Cu3InO2 (Cmce, orthorhombic) was studied in SevenNet-0 (machine-learned potential), where its enthalpy of formation equals -0.51 eV atom⁻¹.

Cd2SeTe (R3m, rhombohedral) (biaxial ε_∥ = -1%, (0001) plane) was studied in HSE06@PBE, where its theoretical direct band gap equals 0.771 eV.